Calculated properties

## Ga(NMe2)3 adsorbed on α-cristobalite SiO2(101) with 4.9 single silanols per nm², molecular adsorption, coverage 0.61 nm⁻²
r²SCAN+rVV10 results
remark: at best metastable, as a reacted form is lower in r2SCAN+rVV10
d_min(Ga_ads-O_surf): 2.08 Å
shortest H-bond distance r(H···N), surface O-H donor: 1.53 Å
largest Ga-N bond length change, adsorbed minus free molecule: 0.083 Å
largest C-N bond length change, adsorbed minus free molecule: 0.027 Å